DFT results

CH3 adsorbed on Si(100)-(2×1), with one H on each dimer atom, coverage 0.85 per nm², intact by r2SCAN+rVV10 (remark: not checked against measurements; at best metastable, as a reacted form is lower in r2SCAN+rVV10; a bond of the surface opens) => adsorption energy (negative if bound) -1.03 eV